Simulation summary

compound	space group	system	functional	remark	result
Cu(iPr-amd) adsorbed on Cu(111)	-	iPr-amd: N,N'-diisopropylacetamidinate	RPBE//rev-vdW-DF2	the same calculation in rev-vdW-DF2 missed its lab check on binding energies	harmonic free energy of adsorption at 10 Pa and 200 °C 0.37 eV; harmonic free energy of adsorption at 10 Pa and 300 °C 0.68 eV; harmonic free energy of adsorption at 10 Pa and 400 °C 0.99 eV
otherwise clean Si(001) 2×1 surface with one C atom in the nearest equivalent outermost-layer site not bonded to the site	-	reaction GeH3* → GeH2* + H* (decomposition of an adsorbed fragment; the group's H moves to a surface Si atom that is three or more bonds from its site, and its Ge atom bonds to a surface Si atom that is bonded to its site) at the two atoms of one dimer (Si-GeH3 and Si-H), surface cell area 2.36 nm²	r²SCAN+rVV10	a bare dimer is flat rather than buckled in some state; a structure isn't fully relaxed	ΔE_ZPE of activation -0.03 eV
Si(100)-(2×1) with H-Si-Si-H surface dimers (one H per dimer atom)	-	inhibitor layer of 3-hexyne (bound by hexyne + H* → C6H11*), 1.18 nm² surface unit cell	optB88-vdW//r²SCAN+rVV10	r2SCAN+rVV10 missed its lab check on layers' densities and losses; this layer may not form	reaction energy per added molecule from 0 to 0.8 per nm² -2.13 eV; reaction energy per added molecule from 0.8 to 1.7 per nm² -2.28 eV; reaction energy per added molecule from 1.7 to 2.5 per nm² -2.28 eV; reaction energy per added molecule from 2.5 to 3.4 per nm² -1.90 eV; reaction energy per added molecule from 3.4 to 4.2 per nm² -0.33 eV
amorphous InGaZnO4	-	Zn atom (bonded to 4 O; to 3 O without the defect; 3.08 Å from the defect) at an O vacancy holding one H (charge -1; as H on metal; the missing O was bonded to 2 Ga and 1 Zn; nearest metals Ga at 1.9 Å, Zn at 2.1 Å, Ga at 2.7 Å, Ga at 3.1 Å and Zn at 3.4 Å)	r2SCAN	such values missed their lab check; a learned potential made the glass; it may ionize in a larger cell; metals trap two of the electrons, and in HSE06 such forms are almost never as stable as charge +1	⁶⁷Zn NQCC (C_Q) 42.7 MHz; EFG tensor asymmetry 0.24
alpha-quartz O₂Si	P3₂21	substitutional nitrogen impurity at the oxygen site complexed with a fluorine interstitial defect, charge 0, C1 symmetry, local vibrational mode: the only one, shared by the defect's N and F, in a phonon gap	r2SCAN	its lab check passed, but had no case like this	harmonic ¹⁴N → ¹⁵N isotope shift for the defect N atom -18.7 1/cm; ²⁸Si→³⁰Si isotope shift of the harmonic frequency for one Si atom 1.71 Å from the defect's N -1.0 1/cm
wurtzite-type AlN with scandium substituted on 16.7% of the cation sites	-	(0001) film, 0% biaxial strain, Al₄₀Sc₈N₄₈ SQS cell, homogeneous polarization switching via the h-BN-like structure	LDA	-	spontaneous polarisation along c, taken as half the switched charge 123.8 μC/cm2
gaseous Ru(acac)(CO)	-	name: (acetylacetonato)(carbonyl)ruthenium	ωB97M-V//ωB97X-D3(BJ)	-	spin multiplicity of the ground state 2
clean Ru(0001) surface	-	surface Ru atom (bonded to 9 Ru, and to C of the adsorbate; 0.2 Å above the adsorbate-free surface's top heavy atom) beside intact adsorbed 1,3-dimethylimidazol-2-ylidene, at a coverage of 0.99/nm²	r²SCAN on r²SCAN+rVV10 geometries	-	Q_Bader of Ru (ground state) 0.08 e; QTAIM charge of Ru in the presence of the core hole, including the hole's charge -0.20 e